DFT results

Cs1 Pt2 Te3 [R-3m] was studied in DFT-PBEsol, where its calculated band gap equals 0.6 eV.